{"compound": "Mg2Sn3O8", "space_group": "P-1", "method": "a fit to the RPA's screening (on r²SCAN's bands)", "inverse screening radius [Å⁻¹]": 1.42}
{"compound": "BiPd2RhTe2", "space_group": "Pnma, no. 62", "system": "(010) slab", "method": "GGA-PBEsol", "specific surface energy [J/m2]": 0.69}
{"compound": "HgWO4 (mercury(II) tungstate)", "space_group": "Pca2_1, no. 29", "method": "HSE06", "calculated smallest direct gap [eV]": 3.69}
{"compound": "Ba8Ga3", "space_group": "C2/m, no. 12", "method": "r²SCAN+rVV10", "magnetization M [Bohr magnetons per atom]": 0.10}
{"compound": "NaSr4SiS4", "space_group": "P-42m, no. 111", "method": "r²SCAN", "ρ_calc [g cm⁻³]": 3.25, "decomposition energy (negative if stable) [meV/atom]": 42, "cohesive energy Ec [eV atom⁻¹]": 4.41}
{"compound": "NbV3O10", "space_group": "P2_1, no. 4", "system": "(001) slab", "method": "r²SCAN", "remark": "perhaps lowered by a distortion", "specific surface energy [J/m2]": 0.51}
{"compound": "Ag3SF", "space_group": "P-1", "method": "HSE06", "calculated band gap [eV]": 0.70}
{"compound": "Ir5Pt2", "space_group": "R-3m", "method": "r²SCAN", "magnetization M [Bohr magnetons per atom]": 0.00}
{"compound": "CsNb3Sb3", "space_group": "P-3m1, no. 164", "method": "r²SCAN+rVV10", "magnetization M [Bohr magnetons per atom]": 0.00}
{"compound": "LiCuTa2S4", "space_group": "P2_1/m, no. 11", "method": "r²SCAN", "ΔHf [eV atom⁻¹]": -1.16}
{"compound": "GeSi7", "space_group": "P-43m", "method": "r²SCAN+rVV10", "ρ_calc [g cm⁻³]": 2.75, "decomposition energy (negative if stable) [meV/atom]": 4, "cohesive energy Ec [eV atom⁻¹]": 4.72}
{"compound": "Pr3AsO6", "space_group": "Cmc2_1, no. 36", "system": "(221) slab", "method": "r²SCAN", "specific surface energy [J/m2]": 0.84}